Simulation summary

interface of AgTaO3 with PbZrxTi1−xO3 (x = 0.25) (substrate: SrTiO3(001)) | a dielectric-dependent hybrid+SOC (remark: this method failed a lab check: barrier for electrons) | conduction band discontinuity ΔEc (positive if higher in PbZr0.25Ti0.75O3) -0.271 eV
interface of AlAs1−xSbx (x = 0.625) with InxAl1−xAs (x = 0.375) (substrate: InP(001)) | HSE06+SOC | conduction band discontinuity ΔEc (positive if higher in In0.375Al0.625As) -0.232 eV | valence band discontinuity ΔEv (positive if higher in AlAs0.375Sb0.625) 0.429 eV | calculated energy gap of AlAs0.375Sb0.625 1.414 eV | calculated energy gap of In0.375Al0.625As 1.611 eV